Relaxed structures from a DFT study of interstitial B at the coincidence interface of C54 TiSi2(001) with N-terminated TiN(111)

They can include metastable forms and reference structures, such as a clean host or a free molecule. Learned potentials proposed many of the starting structures, and made any amorphous part.

A periodic cell (BN76Si80Ti97), relaxed in r2SCAN with the first 59 atoms held:
254
Lattice="11.873 4.1324 0 2.3153 12.3972 0 0.3063 0.0938 21.0042" pbc="T T T"
Ti 1.578 0.713 17.341
Ti 7.681 5.336 17.333
Ti 9.275 7.725 17.336
Ti 6.421 7.929 17.324
Ti 3.5 8.15 17.324
Ti 5.175 10.5 17.3
Ti 6.746 12.921 17.267
Ti 6.043 2.951 17.36
Ti 3.167 3.127 17.389
Ti 10.599 5.1 17.385
Ti 4.798 5.538 17.368
Ti 1.856 5.755 17.435
Ti 12.162 7.48 17.368
Ti 10.864 10.109 17.398
Ti 7.993 10.312 17.367
Ti 2.295 10.737 17.427
Ti 12.488 12.507 17.434
Ti 9.603 12.75 17.401
Ti 11.27 15.127 17.386
N 4.554 2.164 18.408
N 10.671 6.753 18.432
N 7.794 7.007 18.414
N 2.052 7.411 18.446
N 1.678 2.338 18.463
N 6.182 4.607 18.523
N 6.521 9.55 18.486
N 5.36 12.186 18.52
N 9.073 4.479 18.644
N 9.327 9.389 18.632
N 3.772 9.729 18.599
N 10.901 11.841 18.568
N 8.017 12.063 18.587
N 9.78 14.42 18.577
N 14.333 16.489 18.624
N 12.162 9.112 18.674
N 12.675 14.261 18.685
N 3.288 4.793 19.037
N 4.884 7.175 19.005
Ti 4.228 11.303 19.947
Si 6.691 12.444 19.869
Si 4.202 8.616 19.964
Ti 9.151 11.1 19.983
Si 9.044 5.598 20.117
Ti 6.818 7.095 20.14
Ti 11.35 15.359 20.13
Si 1.913 1.937 20.195
Ti 4.386 2.995 20.168
Si 6.701 4.378 20.225
Si 4.327 5.831 20.167
Ti 11.506 7.205 20.189
Si 9.211 8.439 20.199
Si 6.61 9.917 20.213
Si 9.079 14.273 20.209
Si 11.72 4.642 20.271
Ti 1.909 7.104 20.342
Si 11.635 9.757 20.302
Si 11.436 12.152 20.262
Si 13.279 13.705 20.264
Si 2.072 4.324 20.4
Ti 2.787 9.058 1.197
Ti 7.584 9.054 1.248
Si 7.551 11.811 1.202
Ti 5.237 13.244 1.165
Ti 9.973 4.942 1.283
Ti 5.225 4.99 1.301
Si 5.187 7.706 1.309
Si 9.974 10.423 1.336
Si 5.202 10.562 1.27
Si 2.751 11.768 1.27
Ti 9.933 13.194 1.268
Si 12.336 14.666 1.342
Si 0.549 2.261 1.407
Si 5.267 2.26 1.386
Si 7.547 3.542 1.374
Si 2.886 3.594 1.391
Si 2.925 6.327 1.367
Si 7.68 6.356 1.375
Si 9.935 7.652 1.379
Ti 12.392 9.089 1.452
Si 12.275 11.766 1.504
Si 7.629 10.491 3.347
Ti 0.47 0.798 3.438
Si 2.869 2.206 3.412
Si 2.792 7.703 3.444
Ti 5.209 9.115 3.413
Si 2.87 10.478 3.409
Si 5.129 11.866 3.364
Ti 7.542 13.208 3.42
Si 5.142 3.563 3.493
Si 9.889 3.564 3.483
Ti 7.571 4.946 3.521
Ti 2.841 4.965 3.516
Si 5.257 6.383 3.475
Si 9.99 6.351 3.473
Si 7.57 7.679 3.476
Si 12.302 7.664 3.513
Ti 9.997 9.063 3.495
Si 9.962 11.786 3.464
Ti 12.311 13.24 3.507
Si 9.943 14.601 3.497
Si 12.401 10.497 3.575
Si 3.953 1.511 5.545
Si 11.068 5.471 5.53
Si 3.994 9.814 5.541
Si 8.745 9.819 5.499
Ti 6.404 11.215 5.465
Si 8.765 12.529 5.517
Si 4.041 12.585 5.539
Ti 1.606 2.866 5.61
Si 1.576 5.49 5.629
Ti 4.044 7.126 5.63
Si 6.45 8.473 5.564
Si 1.817 8.571 5.578
Ti 13.496 15.263 5.594
Ti 6.338 2.904 5.685
Si 3.977 4.302 5.733
Si 8.786 4.262 5.652
Si 6.294 5.588 5.654
Ti 8.802 6.995 5.675
Si 11.218 8.453 5.669
Ti 11.165 11.075 5.729
Si 11.124 13.863 5.678
Si 10.962 6.833 7.512
Si 1.483 7.17 7.516
Si 8.363 8.601 7.558
Si 6.189 12.533 7.631
Si 9.048 13.741 7.626
Si 11.217 4.186 7.702
Ti 6.352 7.072 7.725
Si 6.364 10.003 7.674
Ti 8.761 11.126 7.689
Ti 3.987 11.25 7.658
Si 4.56 2.58 7.77
Si 2.275 3.963 7.787
Si 3.751 6.021 7.829
Si 4.375 8.665 7.846
Si 11.111 12.471 7.833
Ti 11.097 15.268 7.826
Si 1.734 1.507 7.949
Si 6.476 4.402 7.911
Si 8.623 5.53 7.875
Si 13.417 14.063 7.88
Si 11.392 9.667 8.07
B 7.649 13.043 8.848
Si 9.499 9.414 9.505
Si 8.146 7.115 9.552
Si 3.242 9.739 9.556
Ti 1.911 5.75 9.823
Si 7.311 11.08 9.819
Ti 10.476 5.122 9.935
Ti 12.172 7.532 9.89
Si 5.811 8.23 9.885
Ti 6.059 2.829 9.988
Ti 3.193 3.017 9.995
Ti 4.982 5.527 10.003
Si 3.897 12.253 9.953
Ti 9.621 12.643 9.971
Ti 12.552 12.582 9.96
Si 11.306 15.142 10.276
N 6.543 9.591 10.842
N 12.025 4.193 11.02
N 3.352 4.818 11.007
N 10.731 6.75 11.087
N 5.014 7.233 11.116
N 2.005 7.407 11.081
N 12.344 9.13 11.113
N 4.579 2.208 11.194
N 1.69 2.465 11.159
N 9.121 4.287 11.199
N 6.222 4.552 11.169
N 7.855 6.987 11.243
N 9.436 9.371 11.23
N 11.034 11.804 11.171
N 8.13 11.88 11.229
N 5.169 12.202 11.163
N 12.547 14.201 11.201
N 9.832 14.378 11.157
N 3.602 9.793 11.255
Ti 3.077 1.483 12.328
Ti 12.14 5.843 12.35
Ti 9.265 6.032 12.328
Ti 3.369 6.505 12.262
Ti 10.853 8.397 12.298
Ti 12.359 10.795 12.293
Ti 7.534 3.686 12.403
Ti 4.673 3.909 12.402
Ti 1.88 4.129 12.36
Ti 6.355 6.221 12.39
Ti 7.935 8.662 12.361
Ti 4.995 8.867 12.393
Ti 2.115 9.036 12.354
Ti 9.573 11.033 12.376
Ti 6.573 11.29 12.364
Ti 3.721 11.462 12.436
Ti 8.214 13.648 12.372
Ti 12.836 15.796 12.448
Ti 11.108 13.412 12.484
N 1.572 0.756 13.639
N 6.063 2.929 13.629
N 3.181 3.151 13.637
N 10.605 5.099 13.612
N 7.72 5.311 13.629
N 4.793 5.552 13.613
N 1.918 5.772 13.612
N 12.204 7.509 13.607
N 9.314 7.707 13.595
N 6.417 7.925 13.592
N 3.514 8.127 13.604
N 10.914 10.081 13.635
N 8.019 10.307 13.598
N 5.136 10.519 13.614
N 12.509 12.469 13.642
N 9.621 12.704 13.65
N 6.743 12.929 13.617
N 2.261 10.712 13.664
N 11.282 15.106 13.668
Ti 7.778 6.972 14.839
Ti 4.92 7.187 14.839
Ti 8.15 11.952 14.839
Ti 5.246 12.186 14.838
Ti 4.563 2.223 14.854
Ti 1.676 2.434 14.879
Ti 11.933 4.152 14.915
Ti 9.083 4.374 14.875
Ti 6.183 4.586 14.917
Ti 3.307 4.828 14.899
Ti 10.676 6.758 14.866
Ti 2.029 7.395 14.909
Ti 12.293 9.158 14.88
Ti 9.409 9.375 14.867
Ti 6.516 9.572 14.859
Ti 3.639 9.817 14.864
Ti 11.023 11.764 14.933
Ti 12.659 14.154 14.916
Ti 9.777 14.381 14.893
N 3.06 1.488 16.081
N 7.578 3.647 16.123
N 4.668 3.88 16.128
N 1.802 4.098 16.136
N 12.069 5.819 16.114
N 9.189 6.044 16.118
N 6.275 6.251 16.112
N 3.403 6.468 16.147
N 10.792 8.451 16.11
N 7.895 8.648 16.08
N 5.021 8.84 16.077
N 9.503 11.051 16.15
N 6.644 11.245 16.054
N 3.769 11.457 16.128
N 8.261 13.667 16.084
N 2.138 9.071 16.152
N 12.399 10.822 16.168
N 11.135 13.446 16.158
N 12.773 15.817 16.155

A slab (BN76Si80Ti97), relaxed in r2SCAN with the first 59 atoms held:
254
Lattice="11.873 4.1324 0 2.3153 12.3972 0 0 0 33.91" pbc="T T F"
Ti 6.746 12.921 12.448
Ti 1.578 0.713 12.522
Ti 6.043 2.951 12.542
Ti 7.681 5.336 12.515
Ti 4.798 5.538 12.549
Ti 12.162 7.48 12.549
Ti 9.275 7.725 12.517
Ti 6.421 7.929 12.505
Ti 3.5 8.15 12.505
Ti 7.993 10.312 12.549
Ti 5.175 10.5 12.481
Ti 3.167 3.127 12.57
Ti 10.599 5.1 12.567
Ti 1.856 5.755 12.616
Ti 10.864 10.109 12.579
Ti 2.295 10.737 12.608
Ti 12.488 12.507 12.615
Ti 9.603 12.75 12.583
Ti 11.27 15.127 12.567
N 4.554 2.164 13.589
N 1.678 2.338 13.645
N 10.671 6.753 13.614
N 7.794 7.007 13.595
N 2.052 7.411 13.627
N 6.182 4.607 13.705
N 6.521 9.55 13.667
N 10.901 11.841 13.749
N 5.36 12.186 13.702
N 9.073 4.479 13.825
N 9.327 9.389 13.814
N 3.772 9.729 13.78
N 8.017 12.063 13.768
N 2.46 12.357 13.805
N 9.78 14.42 13.758
N 12.162 9.112 13.855
N 12.675 14.261 13.866
N 3.288 4.793 14.218
N 4.884 7.175 14.187
Si 6.691 12.444 15.05
Si 4.202 8.616 15.145
Ti 4.228 11.303 15.128
Ti 9.151 11.1 15.164
Ti 4.386 2.995 15.349
Si 9.044 5.598 15.298
Si 4.327 5.831 15.348
Ti 6.818 7.095 15.321
Ti 11.35 15.359 15.311
Si 1.913 1.937 15.376
Si 6.701 4.378 15.406
Ti 11.506 7.205 15.37
Si 9.211 8.439 15.38
Si 6.61 9.917 15.395
Si 11.436 12.152 15.444
Si 13.279 13.705 15.445
Si 9.079 14.273 15.39
Si 11.72 4.642 15.452
Ti 1.909 7.104 15.523
Si 11.635 9.757 15.483
Si 2.072 4.324 15.581
B 1.898 5.758 6.149
N 4.536 2.237 6.493
N 9.056 4.372 6.528
N 6.138 4.601 6.5
N 3.096 4.945 6.459
N 10.694 6.795 6.503
N 7.8 6.985 6.508
N 2.005 7.197 6.474
N 12.476 9.263 6.471
N 9.446 9.384 6.502
N 6.536 9.587 6.505
N 3.619 9.773 6.497
N 8.143 12.006 6.51
N 5.242 12.2 6.501
N 2.369 12.413 6.513
N 12.642 14.126 6.514
N 9.755 14.389 6.519
N 1.671 2.441 6.582
N 4.888 7.188 6.581
N 11.042 11.763 6.6
Ti 4.618 3.904 7.263
Ti 9.183 6.046 7.347
Ti 10.832 8.454 7.279
Ti 7.93 8.652 7.341
Ti 2.132 9.034 7.288
Ti 6.635 11.264 7.327
Ti 3.741 11.454 7.338
Ti 8.237 13.682 7.343
Ti 3.058 1.444 7.359
Ti 7.534 3.665 7.352
Ti 12.032 5.789 7.375
Ti 6.32 6.264 7.369
Ti 5.045 8.89 7.36
Ti 9.485 11.057 7.373
Ti 11.111 13.465 7.392
Ti 12.743 15.808 7.357
Ti 1.778 3.959 7.596
Ti 3.516 6.534 7.598
Ti 12.292 10.903 7.617
N 6.042 2.942 8.834
N 7.682 5.319 8.85
N 9.311 7.723 8.841
N 8.038 10.325 8.846
N 5.135 10.529 8.835
N 2.252 10.722 8.844
N 6.748 12.946 8.842
N 1.555 0.737 8.863
N 3.173 3.166 8.858
N 10.565 5.098 8.858
N 4.779 5.529 8.871
N 12.164 7.512 8.865
N 6.415 7.922 8.859
N 3.507 8.133 8.865
N 10.908 10.101 8.89
N 12.524 12.489 8.889
N 9.635 12.725 8.88
N 11.261 15.099 8.871
N 1.904 5.753 8.984
Ti 4.549 2.24 10.022
Ti 9.068 4.372 10.044
Ti 10.684 6.764 10.039
Ti 7.797 6.976 10.021
Ti 9.416 9.387 10.037
Ti 6.527 9.59 10.023
Ti 3.637 9.791 10.04
Ti 8.141 11.999 10.019
Ti 5.242 12.193 9.997
Ti 9.747 14.403 10.035
Ti 1.667 2.402 10.092
Ti 6.168 4.604 10.064
Ti 3.29 4.82 10.127
Ti 4.925 7.205 10.079
Ti 2.021 7.401 10.146
Ti 12.292 9.165 10.126
Ti 11.002 11.791 10.137
Ti 2.377 12.386 10.052
Ti 12.641 14.146 10.068
N 6.643 11.252 11.227
N 3.062 1.481 11.263
N 7.571 3.654 11.293
N 4.671 3.881 11.315
N 1.792 4.082 11.338
N 12.058 5.802 11.294
N 9.188 6.04 11.29
N 6.285 6.25 11.293
N 3.401 6.468 11.347
N 10.779 8.447 11.305
N 7.895 8.653 11.265
N 5.031 8.855 11.262
N 2.133 9.087 11.334
N 9.491 11.059 11.327
N 3.768 11.458 11.292
N 11.123 13.463 11.335
N 8.256 13.674 11.26
N 12.769 15.819 11.32
N 12.383 10.835 11.371
Ti 3.096 9.142 17.375
Ti 7.9 9.152 17.428
Si 3.058 11.847 17.445
Si 7.863 11.905 17.402
Ti 5.544 13.338 17.391
Ti 10.284 5.034 17.46
Ti 5.527 5.076 17.514
Si 3.235 6.415 17.536
Si 5.499 7.81 17.505
Si 10.285 10.533 17.512
Si 5.514 10.643 17.458
Ti 10.243 13.298 17.457
Si 12.646 14.77 17.521
Si 5.585 2.343 17.596
Si 0.863 2.352 17.589
Si 3.188 3.648 17.584
Si 7.85 3.643 17.567
Si 7.985 6.449 17.564
Si 10.254 7.731 17.559
Ti 12.715 9.176 17.662
Si 12.586 11.851 17.697
Si 7.964 10.56 19.541
Ti 0.791 0.862 19.602
Si 3.186 7.775 19.622
Si 7.879 7.784 19.637
Ti 5.538 9.217 19.632
Ti 10.323 9.165 19.633
Si 3.193 10.549 19.582
Si 5.464 11.927 19.56
Si 10.265 11.896 19.645
Ti 7.849 13.281 19.65
Si 3.209 2.284 19.718
Si 0.829 3.572 19.729
Si 5.449 3.635 19.728
Si 10.184 3.673 19.655
Ti 3.186 5.046 19.663
Ti 7.881 5.057 19.727
Si 10.332 6.42 19.652
Si 5.538 6.512 19.693
Ti 12.62 13.355 19.673
Si 10.227 14.717 19.696
Si 12.759 10.596 19.779
Si 2.142 8.649 21.628
Si 11.391 5.482 21.708
Si 11.558 8.603 21.697
Si 9.122 9.829 21.742
Ti 6.794 11.222 21.653
Si 4.277 12.536 21.676
Ti 13.773 15.336 21.741
Si 2.017 5.437 21.842
Si 6.637 5.843 21.84
Ti 9.11 7.097 21.792
Si 6.808 8.581 21.789
Si 4.354 9.985 21.811
Si 9.094 12.6 21.772
Si 6.515 13.739 21.819
Ti 6.661 3.017 21.923
Si 9.09 4.398 21.88
Si 4.356 4.588 21.903
Ti 11.498 11.249 21.886
Si 11.388 14.007 21.852
Ti 1.941 2.843 21.997
Ti 4.329 7.231 21.994
Si 11.292 7.049 23.479
Si 1.826 7.168 23.453
Si 4.274 2.856 23.564
Si 6.795 4.723 23.901
Si 9.179 8.556 23.882
Si 11.742 9.712 23.942
Si 1.977 9.762 23.852
Si 7.121 9.982 23.891
Ti 9.417 11.18 23.904
Ti 5.245 12.081 23.933
Si 9.199 13.746 23.861
Si 9.034 5.724 24.033
Ti 6.798 7.334 24.028
Ti 11.313 15.391 24.041
Si 4.881 9.216 24.062
Si 11.571 12.786 24.078
Si 13.84 16.311 24.083
Ti 2.845 4.915 24.254
Si 1.555 2.696 24.664
Ti 3.232 7.842 25.392
Si 7.491 12.855 25.438
Ti 5.935 3.073 25.486
Si 5.065 5.684 25.454
Si 3.572 10.438 25.636
Si 1.101 0.507 25.821
Ti 11.041 8.154 25.788
Ti 10.345 4.89 26.135
Si 8.29 8.26 26.093
Ti 10.133 13.075 26.134
Ti 12.858 14.381 26.112
Ti 7.609 5.579 26.159
Si 10.786 10.553 26.343
Si 8.424 10.788 26.363
Si 12.648 11.971 26.429
Si 8.354 3.185 26.648
Si 9.56 6.862 27.413

A slab (BN76Si80Ti97), relaxed in r2SCAN with the first 59 atoms held:
254
Lattice="11.873 4.1324 0 2.3153 12.3972 0 0 0 33.91" pbc="T T F"
Ti 6.746 12.921 12.448
Ti 1.578 0.713 12.522
Ti 6.043 2.951 12.542
Ti 7.681 5.336 12.515
Ti 4.798 5.538 12.549
Ti 12.162 7.48 12.549
Ti 9.275 7.725 12.517
Ti 6.421 7.929 12.505
Ti 3.5 8.15 12.505
Ti 7.993 10.312 12.549
Ti 5.175 10.5 12.481
Ti 3.167 3.127 12.57
Ti 10.599 5.1 12.567
Ti 1.856 5.755 12.616
Ti 10.864 10.109 12.579
Ti 2.295 10.737 12.608
Ti 12.488 12.507 12.615
Ti 9.603 12.75 12.583
Ti 11.27 15.127 12.567
N 4.554 2.164 13.589
N 1.678 2.338 13.645
N 10.671 6.753 13.614
N 7.794 7.007 13.595
N 2.052 7.411 13.627
N 6.182 4.607 13.705
N 6.521 9.55 13.667
N 10.901 11.841 13.749
N 5.36 12.186 13.702
N 9.073 4.479 13.825
N 9.327 9.389 13.814
N 3.772 9.729 13.78
N 8.017 12.063 13.768
N 2.46 12.357 13.805
N 9.78 14.42 13.758
N 12.162 9.112 13.855
N 12.675 14.261 13.866
N 3.288 4.793 14.218
N 4.884 7.175 14.187
Si 6.691 12.444 15.05
Si 4.202 8.616 15.145
Ti 4.228 11.303 15.128
Ti 9.151 11.1 15.164
Ti 4.386 2.995 15.349
Si 9.044 5.598 15.298
Si 4.327 5.831 15.348
Ti 6.818 7.095 15.321
Ti 11.35 15.359 15.311
Si 1.913 1.937 15.376
Si 6.701 4.378 15.406
Ti 11.506 7.205 15.37
Si 9.211 8.439 15.38
Si 6.61 9.917 15.395
Si 11.436 12.152 15.444
Si 13.279 13.705 15.445
Si 9.079 14.273 15.39
Si 11.72 4.642 15.452
Ti 1.909 7.104 15.523
Si 11.635 9.757 15.483
Si 2.072 4.324 15.581
N 0.057 0.026 6.519
N 4.558 2.206 6.512
N 1.672 2.425 6.52
N 9.057 4.37 6.523
N 6.173 4.591 6.523
N 3.288 4.813 6.53
N 10.67 6.77 6.522
N 7.788 6.981 6.512
N 4.901 7.196 6.518
N 2.019 7.417 6.542
N 12.283 9.168 6.538
N 9.409 9.379 6.518
N 6.522 9.592 6.503
N 3.632 9.807 6.517
N 11.026 11.769 6.539
N 8.145 11.99 6.509
N 5.254 12.208 6.5
N 12.634 14.158 6.536
N 9.763 14.379 6.526
Ti 3.053 1.476 7.331
Ti 12.047 5.822 7.349
Ti 9.166 6.039 7.343
Ti 6.284 6.261 7.342
Ti 7.902 8.651 7.332
Ti 5.017 8.867 7.333
Ti 9.516 11.044 7.348
Ti 6.636 11.263 7.318
Ti 3.754 11.476 7.332
Ti 8.251 13.658 7.337
Ti 7.55 3.651 7.351
Ti 4.666 3.869 7.351
Ti 1.787 4.086 7.361
Ti 3.4 6.478 7.363
Ti 10.783 8.431 7.354
Ti 2.137 9.083 7.37
Ti 12.395 10.827 7.383
Ti 11.133 13.433 7.368
Ti 12.748 15.825 7.355
N 1.559 0.751 8.874
N 6.064 2.924 8.876
N 3.172 3.152 8.881
N 10.56 5.099 8.886
N 7.686 5.311 8.88
N 4.786 5.532 8.894
N 1.904 5.752 8.906
N 12.167 7.501 8.886
N 9.288 7.712 8.881
N 6.401 7.917 8.867
N 3.519 8.138 8.885
N 10.9 10.107 8.91
N 8.028 10.32 8.868
N 5.136 10.54 8.857
N 2.256 10.748 8.89
N 12.513 12.495 8.912
N 9.646 12.714 8.892
N 6.759 12.938 8.865
N 11.266 15.103 8.9
Ti 4.56 2.233 10.02
Ti 1.671 2.424 10.043
Ti 9.066 4.372 10.035
Ti 10.676 6.762 10.037
Ti 7.778 6.968 10.024
Ti 4.896 7.191 10.023
Ti 9.405 9.376 10.03
Ti 6.517 9.589 10.016
Ti 3.638 9.8 10.036
Ti 8.146 11.988 10.008
Ti 5.249 12.2 9.986
Ti 9.764 14.391 10.037
Ti 6.174 4.595 10.07
Ti 3.294 4.816 10.069
Ti 2.022 7.402 10.095
Ti 12.289 9.165 10.065
Ti 11.026 11.773 10.091
Ti 2.378 12.409 10.06
Ti 12.651 14.152 10.068
N 6.644 11.252 11.228
N 3.058 1.486 11.259
N 7.57 3.651 11.299
N 4.665 3.881 11.309
N 1.793 4.09 11.32
N 12.067 5.813 11.29
N 9.186 6.041 11.294
N 6.272 6.252 11.291
N 3.397 6.466 11.327
N 10.784 8.451 11.298
N 7.893 8.651 11.267
N 5.026 8.847 11.256
N 2.135 9.081 11.327
N 9.499 11.059 11.322
N 3.772 11.46 11.294
N 11.129 13.45 11.332
N 8.259 13.67 11.264
N 12.772 15.82 11.328
N 12.388 10.828 11.353
Ti 3.097 9.145 17.379
Ti 7.901 9.147 17.421
Si 3.057 11.848 17.449
Si 7.865 11.905 17.391
Ti 5.545 13.34 17.387
Ti 10.287 5.033 17.469
Ti 5.527 5.075 17.512
Si 3.234 6.418 17.535
Si 5.5 7.811 17.5
Si 10.287 10.53 17.512
Si 5.509 10.645 17.453
Ti 10.245 13.298 17.455
Si 12.648 14.769 17.527
Si 5.585 2.343 17.587
Si 0.865 2.355 17.594
Si 3.188 3.646 17.584
Si 7.854 3.644 17.567
Si 7.987 6.444 17.561
Si 10.257 7.726 17.565
Ti 12.714 9.175 17.664
Si 12.585 11.852 17.697
Si 7.975 10.561 19.515
Ti 0.794 0.864 19.608
Si 3.177 7.777 19.628
Si 7.887 7.782 19.631
Ti 5.532 9.216 19.622
Ti 10.323 9.165 19.638
Si 3.184 10.551 19.602
Si 5.454 11.932 19.551
Si 10.263 11.9 19.643
Ti 7.848 13.281 19.63
Si 3.203 2.287 19.73
Si 0.829 3.573 19.744
Si 5.451 3.63 19.716
Si 10.196 3.669 19.675
Ti 3.184 5.049 19.656
Ti 7.889 5.055 19.725
Si 10.348 6.416 19.668
Si 5.54 6.509 19.683
Ti 12.619 13.354 19.682
Si 10.24 14.717 19.693
Si 12.757 10.598 19.781
Si 2.135 8.64 21.647
Ti 6.804 11.2 21.612
Si 11.427 5.491 21.742
Si 11.558 8.627 21.718
Si 9.115 9.826 21.741
Si 4.271 12.555 21.692
Si 2.013 5.437 21.834
Si 6.642 5.841 21.829
Ti 9.108 7.105 21.794
Si 6.786 8.553 21.765
Si 4.367 9.984 21.825
Si 9.081 12.618 21.759
Si 6.521 13.708 21.805
Ti 13.78 15.326 21.783
Ti 6.671 3.031 21.908
Si 9.106 4.405 21.884
Si 4.382 4.585 21.871
Ti 11.486 11.266 21.889
Si 11.388 14.012 21.859
Ti 1.936 2.866 22.044
Ti 4.323 7.213 21.974
Si 4.334 2.842 23.523
Si 1.77 7.138 23.463
Si 11.232 7.086 23.488
Ti 5.406 11.946 23.825
Si 6.78 4.736 23.902
Si 9.142 8.578 23.888
Si 1.985 9.716 23.89
Si 7.083 9.898 23.852
Ti 9.246 11.236 23.903
Si 9.152 13.783 23.85
Si 9.018 5.73 24.031
Ti 6.78 7.32 24.013
Si 11.518 9.82 23.958
Ti 11.274 15.41 24.046
Si 4.839 9.184 24.075
Si 11.52 12.795 24.09
Si 13.83 16.3 24.124
Ti 2.983 4.928 24.198
Si 1.286 3.098 24.872
Si 1.448 0.79 25.412
Ti 3.15 7.799 25.414
Si 7.452 12.912 25.445
Ti 5.913 3.113 25.506
Si 5.09 5.685 25.51
Ti 10.903 8.274 25.82
Si 3.576 10.227 25.824
Ti 10.368 4.941 26.134
Si 8.214 8.252 26.098
Ti 10.068 13.146 26.136
Ti 12.867 14.46 26.148
Ti 7.601 5.603 26.165
B 2.591 11.885 26.34
Si 10.668 10.645 26.389
Si 8.321 10.813 26.371
Si 12.558 12.005 26.402
Si 8.331 3.224 26.646
Si 9.509 6.899 27.45
